Ni$_3$Co$_4$Ga [P4/mmm] / RPA@PBEsol (remark: doubtful: it includes the strain energy of another functional's geometry) / ΔE$_f$: -0.08 eV per atom